Calculated properties

At the r2SCAN+U, with Pm³⁺ and U = 5 eV level, Pm2SCl2 [R-3m, no. 166] (U: 5, valence: 3) shows a highest filled 4f level in r2SCAN+U of -7.1 eV and a lowest empty 4f level in r2SCAN+U of 0.60 eV.